First-principles data

1. reaction MoCpN(CO)2* → MoCpN(CO)* + CO* on Mo(110): rev-vdW-DF2 r(Mo···C) of the scissile bond in the transition structure 2.70 Å, magnitude of the imaginary vibrational wavenumber at the saddle point, slab kept rigid 131 1/cm, Bader charge on the adsorbate in the transition state (net) -2.61 e, ZPE correction to the forward barrier -0.04 eV